First-principles data

InTl4I5, thin film exposing the (010) face, about 10 Å thick, with Ag for the outermost In by HISS -> ionization potential 5.59 eV
Al2AsBi (I-42d), (110) surface, 10.6 Å film by rev-vdW-DF2 -> ionization potential 4.95 eV
HfLi2K2Se4 (C2/m), (010) surface plane, 4.0 Å film by HSE06 -> ionization potential 5.31 eV
Ce2N2Se (P-3m1), (11-20) surface plane, 5.8 Å film by PBEsol -> ionization potential 4.13 eV
zircon-type LuVO4 (I41/amd), (100) surface, 10.5 Å film by HISS+SOC -> ionization potential 9.11 eV
Rb2PdF3Cl (Amm2), (110) surface, 5.3 Å film by HSE06 -> ionization potential 6.07 eV
ZnCd3STe3 (R3m), (11-20) surface plane, 11.0 Å film by HSE06 -> ionization potential 5.84 eV
Al5P2AsSb2 (R3m), (11-20) surface, 6.1 Å film by r²SCAN -> ionization potential 5.28 eV
AlTlPo2 (I4/mcm), (101) surface plane, 8.1 Å film by r²SCAN -> ionization potential 5.01 eV
FrZnBi (P-6m2), (11-20) surface, 9.4 Å film by PBEsol -> ionization potential 3.47 eV
GaB2P2Sb (P3m1), (11-20) surface plane, 7.2 Å film by LDA -> ionization potential 5.13 eV
Al3GaInP5 (Imm2), (100) surface plane, 7.8 Å film by r²SCAN -> ionization potential 5.71 eV
SrAuP (P-6m2), (11-20) surface, 8.5 Å film by vdW-DF2 -> ionization potential 3.20 eV
SnSSe (C2/m), 2D sheet, 2 layers by optB86b-vdW -> ionization potential 6.28 eV
Hg2CdS3 (I-4m2), (100) surface plane, 6.2 Å film by HISS+SOC -> ionization potential 6.44 eV
AlCuSe2 (P42/m), (101) surface plane, 4.2 Å film by PBEsol+D3(BJ) -> ionization potential 5.25 eV
SrNa2O2 (P-3m1), (11-20) surface plane, 11.2 Å film by HISS+SOC -> ionization potential 4.75 eV
Ga3InBP5 (R3m), (11-20) surface plane, 3.8 Å film by HSE06 -> ionization potential 5.86 eV
Sn2S3 (P21/m), sheet, 2 layers by BEEF-vdW -> ionization potential 5.91 eV [measured: Sn2S3 (Pnma): ionisation energy = 4.66 eV (single crystal, 300 K, XPS)]
FeCaGe2O6 (C2/c), (001) surface plane, 5.2 Å film by HSE06 (remark: doubtful: this k-mesh is coarse for a metal) -> ionization potential 6.34 eV
RuSr2H6 (Fm-3m), (110) surface plane, 10.6 Å film by HISS -> ionization potential 5.17 eV
AlAgO2 (P63/mmc), (10-10) surface plane, 5.0 Å film by PBEsol -> ionization potential 5.15 eV
PbFrCO3F (P-6m2), (11-20) surface plane, 13.5 Å film by r2SCAN+rVV10 -> ionization potential 5.65 eV
ZnMoO4 (P2/c), (001) surface, 9.7 Å film by r²SCAN -> ionization potential 8.05 eV